At the HSE06 level, Si DB with Si_2O backbonding near the HfO2/Si(001) interface (0.6 Å into the Si from interface 2, the lower (001) face of Si against HfO2, total charge 0, reaction: among the atoms of Si-F + H2O, a step that breaks Si-F, Hf-O, O-Hf, Hf-O and O-H and forms Si-O, O-Hf, O-H, Hf-F and Hf-O) (remark: one path at one site in one model; an end point may not be fully relaxed; the path dips below its end; the products have a lower arrangement; not checked against measurements) shows an energy of the reaction end point, taking the isolated charge-neutral passivated site plus H2O(g) as zero of 0.56 eV.